OFR2 run on MnPtNi2 (I-4m2) (remark: not the ground state) finished: density of states within about 0.4 eV of the Fermi energy = 1.239 states/eV per atom, spin polarization near the Fermi level = -16.07 %, max. atomic spin moment m_s = 3.526 μB
r2SCAN run on CdSSe2 (C2/m) finished: density of states within about 0.4 eV of the Fermi energy = 0.088 states/eV per atom